Task: estimate the LAK on r²SCAN geometries result for a Zn atom (bonded to 5 O; 2.49 Å from the defect) at interstitial H (charge -1; as a hydroxyl; nearest metals Zn at 2.4 Å, Zn at 2.5 Å, Zn at 2.6 Å, In at 2.6 Å and Ga at 2.8 Å) in amorphous InGaZnO4 (remark: such values missed their lab check; a learned potential made the glass; it may ionize in a larger cell; metals trap two of the electrons, and in HSE06 such forms are almost never as stable as charge +1).
Answer: ⁶⁷Zn NMR quadrupolar coupling parameter C_Q 14.7 MHz